[r2SCAN] Be3Ru on amorphous Al2O3 (remark: a learned potential made the glass; this method failed a lab check: effective work function on HfO₂): metal gate effective work function = 3.85 eV
[r2SCAN] Ru3Zr in contact with a-SiO2 (remark: a learned potential made the glass): metal gate effective work function = 4.10 eV, Φ_m,vac (separated metal slab) = 3.79 eV, unrelaxed work of adhesion = 1.72 J m⁻²
[r2SCAN] Ta in contact with a-ZrO2 (remark: a learned potential made the glass; this method failed a lab check: effective work function on HfO₂): metal gate effective work function = 3.96 eV
[r2SCAN] MgSb on amorphous SiO2 (remark: a learned potential made the glass): metal gate effective work function = 3.61 eV, Φ_m,vac (separated metal slab) = 3.75 eV, unrelaxed work of adhesion = 0.871 J m⁻²
[r2SCAN] BiTa on amorphous HfO2 (remark: a learned potential made the glass; this method failed a lab check: effective work function on HfO₂): metal gate effective work function = 4.23 eV
[r2SCAN] Ta3Tl in contact with a-Al2O3 (remark: a learned potential made the glass; this method failed a lab check: effective work function on HfO₂): metal gate effective work function = 3.97 eV
[r2SCAN] Al3Zr in contact with a-ZrO2 (remark: a learned potential made the glass; this method failed a lab check: effective work function on HfO₂): metal gate effective work function = 3.73 eV
[r2SCAN] CdMg on amorphous HfO2 (remark: a learned potential made the glass; this method failed a lab check: effective work function on HfO₂): metal gate effective work function = 3.26 eV
[r2SCAN] Cr3Ca in contact with a-ZrO2 (remark: a learned potential made the glass; this method failed a lab check: effective work function on HfO₂): metal gate effective work function = 3.55 eV
[r2SCAN] Cu3Ni in contact with a-SiO2 (remark: a learned potential made the glass): metal gate effective work function = 4.16 eV, Φ_m,vac (separated metal slab) = 4.40 eV, unrelaxed work of adhesion = 0.568 J m⁻²
[r2SCAN] AgTi in contact with a-ZrO2 (remark: a learned potential made the glass; this method failed a lab check: effective work function on HfO₂): metal gate effective work function = 3.83 eV
[r2SCAN] GaRu in contact with a-HfO2 (remark: a learned potential made the glass; this method failed a lab check: effective work function on HfO₂): metal gate effective work function = 3.96 eV
[r2SCAN] NbNi on amorphous Al2O3 (remark: a learned potential made the glass; this method failed a lab check: effective work function on HfO₂): metal gate effective work function = 3.90 eV
[r2SCAN] Ba3Hf in contact with a-HfO2 (remark: a learned potential made the glass; this method failed a lab check: effective work function on HfO₂): metal gate effective work function = 3.34 eV
[r2SCAN] Mg3Au on amorphous SiO2 (remark: a learned potential made the glass): metal gate effective work function = 3.35 eV, Φ_m,vac (separated metal slab) = 3.45 eV
[r2SCAN] CaPt in contact with a-HfO2 (remark: a learned potential made the glass; this method failed a lab check: effective work function on HfO₂): metal gate effective work function = 3.27 eV